First-principles data

(001) RuRh surface (No. 12), 12.3 Å thick by DFT (PBEsol) → γ_surf 2.98 J m⁻²
In₂Ag₅AuO₄ (No. 6) by PW91 → electronic density of states near the Fermi level (within about 0.4 eV) 0.155 states/eV per atom
CoZnAsBr (No. 160) by DFT-LDA → formation energy per atom -0.14 eV/atom
BaLa₂Cl₈ (No. 12) by AM05 → atomic volume 27.1 Å^3/atom